{"formula": "AgHg2GaS4", "sg": "I-42m", "case": "bands: hse06, direction: fastest, kelvin: 300, field: 100, length: 50", "xc": "ensemble Monte Carlo (on r2SCAN's valleys corrected by HSE06)", "mean velocity of electrons over their first 50 nm at 100 kV/cm [10⁷ cm/s]": 3.21, "electron mobility along the field by Monte Carlo [cm²/(V s)]": 660}